Computed values

1. orthorhombic Sc3 Se1 (Pnma, No. 62): r²SCAN+rVV10 B$_{0}$ 69 GPa